| Formula | Symmetry | Functional | Remark | Result |
|---|---|---|---|---|
| monoclinic PdAsO4·H2O | C2/c | r2SCAN | - | mean spins with what they induce (Pd) 1 μB |
| Ca2Cr2O7 | C2/m | r2SCAN+U | - | mean spins with what they induce (Cr) 1 μB |
| monoclinic Ba3Cr2O8 | C2 | r2SCAN+U | - | mean spins with what they induce (Cr) 1 μB |
| monoclinic InCrF4 | C2/m | r2SCAN+U+rVV10 | - | mean spins with what they induce (Cr) 3 μB |
| tetragonal CsBa2Cr2F11 | I4/mmm | r2SCAN+U | - | mean spins with what they induce (Cr) 3 μB |
| tetragonal YFe2Al2B | P4/mmm | r2SCAN | - | mean spins with what they induce (Fe) 1.68 μB |
| monoclinic Ag3Mg2RuO6 | C2/m | r2SCAN | - | mean spins with what they induce (Ru) 3 μB |
| monoclinic CuSbAsO6 | C2/c | r2SCAN+U | - | mean spins with what they induce (Cu) 1 μB |
| tetragonal ScCr4Al8 | I4/mmm | r2SCAN | - | mean spins with what they induce (Cr) 2.84 μB |
| ilmenite-type MnGeO3 | R-3 | r2SCAN | - | mean spins with what they induce (Mn) 4.95 μB |
| triclinic C26H36CoN2O14 | P-1 | r2SCAN+rVV10 | - | mean spins with what they induce (Co) 3 μB |
| orthorhombic MnAlF5 | Cmcm | r2SCAN+U | - | mean spins with what they induce (Mn) 5 μB |
| trigonal Hg3MnS2F6 | P-3m1 | r2SCAN+U+rVV10 | - | mean spins with what they induce (Mn) 3 μB |
| triclinic C22H32MnN12O10 | P-1 | r2SCAN+rVV10 | - | mean spins with what they induce (Mn) 5 μB |
| orthorhombic ZrFeSi | Pnma | r2SCAN | - | mean spins with what they induce (Fe) 2.02 μB |
| NiAl2TeO6 | C2/c | r2SCAN+U | - | mean spins with what they induce (Ni) 2 μB |
| tetragonal Cu2AsO4 | I41/amd | r2SCAN | - | mean spins with what they induce (Cu) 0.50 μB |
| tetragonal EuMg3SiN4 | I41/a | r2SCAN+U | - | mean spins with what they induce (Eu) 6.99 μB |
| trigonal RaMnO2 | P3121 | r2SCAN | - | mean spins with what they induce (Mn) 4.82 μB |
| triclinic HgFeHF6 | P1 | r2SCAN+U | Some of its fitted couplings may be false, so none of these values can be relied on | mean spins with what they induce (Fe) 5 μB |
| trigonal TlCu(SO4)2 | P-3 | r2SCAN+U | - | mean spins with what they induce (Cu) 2 μB |
| BaCu4VO(PO4)4 | P4212 | r2SCAN+U | - | mean spins with what they induce (Cu) 1 μB; mean spins with what they induce (V) 1 μB |
| triclinic SrCr(PO4)2 | P-1 | r2SCAN+U | - | mean spins with what they induce (Cr) 2 μB |
| tetragonal Zr3MnIr2 | P4/mmm | r2SCAN | With all its spins parallel, the crystal lies 17 meV per spin above this order in r2SCAN, which is far more than in the model. So its spins don't follow the model, and none of these values can be relied on | mean spins with what they induce (Mn) 2.56 μB |
| tetragonal CaCrF4 | I4/mcm | r2SCAN+U | - | mean spins with what they induce (Cr) 4 μB |
| tetragonal EuIrSiN | P4/nmm | r2SCAN+U | - | mean spins with what they induce (Eu) 6.97 μB |
| orthorhombic CoSe | Pmmn | r2SCAN | - | mean spins with what they induce (Co) 1.98 μB |
| SrEuNiO2Br2 | I4mm | r2SCAN+U | - | mean spins with what they induce (Eu) 6.98 μB; mean spins with what they induce (Ni) 1.9 μB |
| CuPO3F·2H2O | P21/c | r2SCAN+U+rVV10 | - | mean spins with what they induce (Cu) 1 μB |
| cuprorivaite (CaCuSi4O10) | - | r2SCAN+U | - | mean spins with what they induce (Cu) 1 μB |
| LiBa3Os2O9 | P63/mmc | r2SCAN | - | mean spins with what they induce (Os) 1.49 μB |
| monoclinic Pb2MnSnCl8 | P2/m | r2SCAN+U+rVV10 | - | mean spins with what they induce (Mn) 5 μB |